DFT results

compound; symmetry; lab value; functional; formation energy [eV/atom]
Os2HfSi; Fm-3m; -; DFT (r2SCAN); -0.52
CaMgNi6C2; #225; -; DFT (PBE); -0.07
ScTaC2; #141; -; DFT (PBE); -0.68
SiH3F; #14; -; r2SCAN+D4; -0.82
Ag2WO4; #8; Ag2WO4 (phase not stated): formation enthalpy -965.71 kJ/mol, or -1.4298 eV/atom; hybrid DFT (HSE06); -1.19
TlNi2SbTe2; P63/mmc; -; DFT (r2SCAN); -0.24
Sc3Fe2Si3; Cmcm; -; DFT (r2SCAN); -0.68
GdRu; #221; -; DFT (r2SCAN); -0.21
RbIn2Cl2F5; #139; -; r2SCAN+rVV10; -2.50
LiMn4O8; Pm; -; r2SCAN+U; -1.93
P4O6; #11; formation enthalpy -1640.1 kJ/mol (derived using P4O10 formation enthalpy of -2983.1 kJ/mol); r2SCAN+D4; -1.61
monoclinic K2TeBr6; #14; -; r2SCAN+rVV10; -1.16
GdAsO4; Cmcm; -; r2SCAN+rVV10; -2.58
TiOS; #129; -; r2SCAN+rVV10; -2.26
Cu3Cd4ThO12; #204; -; DFT (r2SCAN); -1.10
V3CrAl2C2; P3m1; -; DFT (r2SCAN); -0.47